First-principles data

r2SCAN+SOC run on Zn₄STe₃ (No. 8) finished: me* = 0.15 mₑ
MACE-MPA-0 (machine-learned potential) run on Zn₅GaAg (No. 123) finished: bulk modulus B0 = 59 GPa
r2SCAN+SOC run on B₃AlP₃As (No. 38) finished: E_form = -0.2 eV atom⁻¹
HSE12s run on Cu₃AsSe₃S (No. 160), 1 GPa finished: mean density of states in a window of roughly ±0.2 eV centred on EF = 0.111 states/eV per atom
r²SCAN run on RuTi₃ (No. 71) finished: mass density = 6.482 g cm⁻³, mean nearest-neighbour distance = 2.613 Å, lattice parameter a = 3.099 Å, cell parameter along the b axis = 4.483 Å, cell length c = 9.023 Å, average first-shell bond length around the Ti site = 2.879 Å
r²SCAN run on ZnTi₂Ge₃ (No. 38), +1% equibiaxial strain in (100) finished: V/N = 16 Å3/atom
PBEsol+U run on SrSnF6 (R-3m) finished: me* = 0.57 mₑ
SCAN run on Sc₂S (No. 164), under uniaxial strain of +3.6% in the [1-100] direction finished: mean density of states in a window of roughly ±0.2 eV centred on EF = 1.012 states/eV per atom, Fermi-surface average of vF = 2.426 10⁵ m/s